Calculated properties

| formula | space group | system | method | remark | result |
|---|---|---|---|---|---|
| ordered Sc$_{0.8}$Ga$_{0.2}$N | Immm, no. 71 | (010) face, thickness t = 4.5 Å | GGA-PBEsol | - | ionization energy 3.8 eV |
| Cd$_2$ZnS$_2$Te | Cm, no. 8 | - | HISS+SOC | - | calculated smallest direct gap 1.736 eV |
| Pt$_2$In$_3$ | P-3m1, no. 164 | gold replacing platinum (AuPt), 1 in every 18 substituted | r²SCAN | - | substitution energy 1.0 eV |
| Ba$_4$Ca$_8$Al$_3$Pb | Cm, no. 8 | - | HSE | doubtful: it includes the strain energy of another functional's geometry | energy of mixing from BaCa2Al and BaCa2Pb in the Cmcm structure 3.118 meV/atom |
| Rb5H3Cl2 | C2/m | (100) surface, 12.5 Å film | HSE03 | - | ionization energy 4.0 eV |
| MoAlN$_2$ | P3m1, no. 156 | carbon replacing nitrogen (CN) (next to 3 Al and 1 Mo), x_C = 5.56% | r²SCAN | - | mean distance from the doped site to its 4 nearest neighbours 1.948 Å |
| In5Ga3P6As2 | Pm | neutral P vacancy (site 5 of 6), 32-atom cell | HSE | - | calculated widest gap near the Fermi level 0.343 eV; calculated gap between filled and empty levels 0.000 eV |
| V$_6$NiPt$_3$ | Amm2, no. 38 | - | r²SCAN | - | density of states within about 0.4 eV of the Fermi level 0.849 states/eV per atom |
| TaWV2S8 | P-6m2 | N substituting for S (site 4 of 4), 1 in 24 | PBEsol+DMFT | - | largest lasting moment of a d shell in the paramagnet 0.576 μB; largest instantaneous moment of a d shell 1.847 μB |
| D019 Ni$_3$Sn | - | (10-10) face, thickness t = 13.6 Å | r²SCAN+rVV10 | - | density of states within about 0.2 eV of the Fermi level 0.875 states/eV per atom |
| Zn$_2$SnAs$_3$ | Cc, no. 9 | (010) face, thickness t = 6.1 Å | r²SCAN | - | density of states within about 0.2 eV of the Fermi level 0.857 states/eV per atom |
| KCu$_2$TaSe$_4$ | Pm, no. 6 | neutral interstitial oxygen atom (O$_{i}$), pure-element reservoirs, 32-atom supercell | HSE | doubtful: it includes the strain energy of another functional's geometry | formation energy -0.9 eV |
| cubic Laves phase LaAl2 | Fd-3m | - | HSE | - | density of states within about 0.4 eV of the Fermi level 0.470 states/eV per atom |
| half-Heusler ZrNiGe | F-43m, no. 216 | antimony replacing germanium (SbGe), 1 in every 8 substituted | PET-MAD-S 1.6 (machine-learned potential) | - | substitution energy 0.0 eV |
| HfTaV$_2$Ge$_2$ | P4mm, no. 99 | scandium replacing hafnium (Sc$_{Hf}$), 1 in every 4 substituted | SevenNet-0 (machine-learned potential) | - | substitution energy -0.1 eV |
| Hf4AlC2Se | P-6m2 | Te substituting for Se, 1 in 4 | MACE-MPA-0 (machine-learned potential) | - | substitution energy 1.5 eV |